Computed values

HSEsol gives InAl4N2P3 (space group R3m) a volume of 16.9 Å³ per atom. PET-OMat-S (machine-learned potential) gives Al3P2As (space group #115) a formation enthalpy of -0.57 eV per atom.